Simulation summary

According to DFT (r2SCAN), Sc<sub>5</sub>Co<sub>2</sub>Sb in I4/mcm, no. 140 has a resistivity–mean free path product along the worst axis of 38.2 ×10⁻¹⁶ Ω m² and a transport spin polarisation of -5 %.